We ran CHGNet 0.3.0 (machine-learned potential) on low quartz (O2Si) and found that its ΔE (vs. P3121 phase) is 0.02 meV atom⁻¹.